At the HSE06 on r²SCAN+rVV10 geometries level, a 4-layer stack of InSe in AbbA BccB CaaC BccB stacking (atomic planes listed from the bottom, A/B/C for anions and a/b/c for cations) (remark: not checked against measurements) shows an avg. ESP at layer 2 atoms minus avg. ESP at layer 1 atoms (bottom-up numbering) of 13.6 mV, an avg. ESP at layer 3 atoms minus avg. ESP at layer 2 atoms (bottom-up numbering) of 0.1 mV and an avg. ESP at layer 4 atoms minus avg. ESP at layer 3 atoms (bottom-up numbering) of -13.0 mV.

According to rev-vdW-DF2, AbA/CaC/AcA/CbC/BcB-stacked 5-layer MoS$_{2}$ (atomic planes listed from the bottom, A/B/C for anions and a/b/c for cations) (remark: not checked against measurements) has an avg. ESP at layer 2 atoms minus avg. ESP at layer 1 atoms (bottom-up numbering) of 69.9 mV, an avg. ESP at layer 3 atoms minus avg. ESP at layer 2 atoms (bottom-up numbering) of 0.2 mV, an avg. ESP at layer 4 atoms minus avg. ESP at layer 3 atoms (bottom-up numbering) of -62.0 mV and an avg. ESP at layer 5 atoms minus avg. ESP at layer 4 atoms (bottom-up numbering) of -10.3 mV.